Simulation summary

Q: What does r²SCAN+rVV10 give for triclinic C$_{18}$H$_{12}$F$_{3}$NO$_{3}$ [#2]?
A: The electron effective mass m$_{n}$* (density of states) is 15 m_0, the effective density of states at the conduction band edge at 300 K is 1.4e+21 cm⁻³, the energy separation between the two lowest conduction bands is 0.04 eV, the m$_{h}$ is 24 m_0, the effective hole mass for density of states calculations is 13 m_0 and the VB effective density of states at 300 K is 1.2e+21 cm⁻³.